Computed values

With RPBE ΔSCF on r2SCAN+rVV10 geometries, we obtain for a surface Ru atom (bonded to 6 Al and 4 Ru, and to Si and Br of the adsorbate; 0.2 Å above the adsorbate-free surface's top heavy atom) beside reacted SiBr4 (split into BrSi (on Ru), 2 × Br (on Al and Ru) and Br (on Ru)) on bare, unpassivated (110) RuAl (adsorbed at an areal density of 1.00/nm²) (remark: its lab check passed, but had no case like this; other products may be lower) an E<sub>B</sub>(Ru 3d5/2) − E<sub>B</sub>(substrate Ru 3d5/2) of 0.38 eV.